TmAgTe₂ in P3m1, gap: HSE06, wavelength: 589, thickness: 500; DFT (PBE) (remark: 4f levels left out); calculated Kane parameter E_p for the transition across the lowest direct bandgap 6.03 eV